DFT results

Sc5ZrRu6 (C2/m), Y_{Sc} (site 3 of 3), 1 in every 10 substituted by r2SCAN → mean density of states in a window of roughly ±0.4 eV centred on EF 0.729 states/eV per atom
RbMo3S3 (P63/m) by HSE06 → calculated maximum bandgap in the neighbourhood of the Fermi energy 0.236 eV, calculated energy separation between the highest filled and lowest empty states 0.236 eV
CaMgAuIn (Cmc21) by PET-OMAD-S (machine-learned potential) → shear modulus (VRH average) 25.18 GPa, VRH Young's modulus 65.42 GPa, VRH Poisson's ratio 0.299, polycrystalline longitudinal elastic wave velocity vl 3.586 km s⁻¹, transverse wave speed cT in a polycrystalline solid 1.921 km s⁻¹, Debye characteristic temperature from elastic data 225.0 K
B6P5As (Cm), S substituting for P (site 2 of 5), 1 in 10 by r2SCAN → energy of substitution 1.91 eV
LaFe2Si (R-3m), (11-20)-oriented surface, film 8.1 angstroms in thickness by optPBE-vdW (remark: doubtful: it includes the strain energy of another functional's geometry) → E_surf 1.64 J/m2
ScInSnF6 (P3), sheet, 2 layers by HSE12s (remark: doubtful) → ionization potential (IP) 7.99 eV
ZrV2Te6 (C2/m), 2D sheet, 2L by rVV10 (remark: doubtful: the cells may differ in a second way, such as a distortion that only some of them made, so their differences needn't come from the stated change) → magnetic moment 0.30 μB/atom
La3GeN (P4/mbm) by PBEsol → lowest Γ-point phonon frequency excluding acoustic modes (imaginary reported as negative) 39.26 cm^-1
Au2GeSb (Pmmn) by r2SCAN → mean density of states in a window of roughly ±0.2 eV centred on EF 0.391 states/eV per atom
TaCuZn2 (P4/mmm) by HSE06 (remark: doubtful: it includes the strain energy of another functional's geometry) → formation energy from the elements -0.07 eV atom⁻¹
Ca10N4Se3S (P1) by PBEsol (remark: doubtful) → mean high-frequency relative permittivity 6.060, mean long-wavelength refractive index 2.462
NiCu5 (C2/m) by r2SCAN → formation energy from the elements 0.01 eV atom⁻¹
TbCuAs2 (P4/nmm) by r2SCAN → mean density of states in a window of roughly ±0.4 eV centred on EF 0.812 states/eV per atom, spin polarization ratio near the Fermi energy -72.29 %, highest spin moment of any atom 5.999 Bohr magnetons
ZrVNi (Amm2), neutral v_{Zr} (next to 5 Ni, 7 V and 4 Zr), 36-atom supercell, elemental reference states by PBEsol → ΔEf 3.30 eV
PtS2 (Fd-3m) by HSE06 → calculated maximum bandgap in the neighbourhood of the Fermi energy 2.149 eV, calculated energy separation between the highest filled and lowest empty states 2.149 eV [expt.: PtS2 (P-3m1): band gap 0.95 eV]
Ti4N5 (I4/m), W_{Ti}, 1 in every 16 substituted by PBEsol → energy of substitution 2.13 eV
TiRuO4 (P21/c), (001)-oriented surface, film 9.7 angstroms in thickness by r2SCAN → workfunction 5.73 eV
ordered Mg0.25Cd0.75S0.75Te0.25 (Cm), neutral V_{S} (site 4 of 6), 32-atom supercell, elemental reference states by HSE06 (remark: doubtful: it includes the strain energy of another functional's geometry) → ΔEf 2.80 eV
WMo2Cr (F-43m), Sb_{Cr}, 1 in every 8 substituted by PBEsol+DMFT → highest long-lived on-site d-electron moment in the paramagnetic (PM) phase 0.209 Bohr magnetons, maximum short-time (τ = 0) d-shell moment 1.951 Bohr magnetons
Cd2ZnSeTe2 (Cmc21), (010)-oriented surface, film 7.6 angstroms in thickness by PBEsol → ionization potential (IP) 5.39 eV
Ag2Te2S (C2/m), (010) surface, 4.2 Å film by HSE06 → calculated Eg^dir 0.344 eV
B8N3P4As (Pmm2) by GFN1-xTB (tight binding) → bulk modulus K 206 GPa
Ag3Al (C2/c), (001)-oriented surface, film 4.7 angstroms in thickness by r2SCAN → mean density of states in a window of roughly ±0.2 eV centred on EF 0.401 states/eV per atom
Cs4BeP2 (R-3m), (10-10)-oriented surface, film 8.6 angstroms in thickness by HSE06 (remark: doubtful: two programs disagree under PBEsol) → calculated bandgap 0.59 eV
Pt4CoNiCu8 (P2/m) by EAM (force field) → cell volume per atom 12.3 Å³ per atom
cubic double perovskite strontium nickel molybdate by PBEsol → bulk modulus K 159 GPa
LaSeO3F (P21/m) by PBEsol → bulk modulus K 38 GPa
MoTlOI4 (C2), 2D sheet, 3L by r²SCAN+rVV10 (remark: not the ground state) → electron affinity (EA) 5.21 eV
FeAu4, (101)-oriented slab, t_film ≈ 8 Å, surface ∥ parent {551}_cubic by HSE06 → mean density of states in a window of roughly ±0.2 eV centred on EF 0.282 states/eV per atom, spin polarization ratio near the Fermi energy -13.71 %, highest spin moment of any atom 3.465 Bohr magnetons
IrRhAl4 (C2/m), (010)-oriented surface, film 3.6 angstroms in thickness by r²SCAN+SOC → calculated bandgap 0.00 eV
CsHgBrI2 (P21/m), (010)-oriented surface, film 10.1 angstroms in thickness by PBEsol → electron affinity (EA) 3.84 eV
Sc3Ga4Ge2 (P-62m), (10-10)-oriented surface, film 17.8 angstroms in thickness by r²SCAN+SOC → mean density of states in a window of roughly ±0.2 eV centred on EF 0.500 states/eV per atom